2H-aluminum nitride, defect pair of a nitrogen self-interstitial and aluminum-site scandium, charge +1, spin 1, about Cs symmetry, nucleus: Al with 4 N at 1.86 to 1.90 Å, 4.34 Å from the atom with the most spin, mean of 2 alike
functional: DD-PBE0 on HSE06 geometries
e²qQ/h of ²⁷Al: -3.13 MHz
∫(ρ↑ − ρ↓) dV over the atom's Voronoi cell: 0.003 electrons

α-alumina, defect pair of aluminum-site zirconium and aluminum-site germanium, charge +1, spin 1/2, about C3 symmetry, nucleus: Al with 6 O at 1.82 to 2.06 Å, 2.92 Å from the atom with the most spin, mean of 3 alike
functional: DD-PBE0 on HSE06 geometries
remark: this charge is never the stable one
e²qQ/h of ²⁷Al: -3.88 MHz
∫(ρ↑ − ρ↓) dV over the atom's Voronoi cell: -0.001 electrons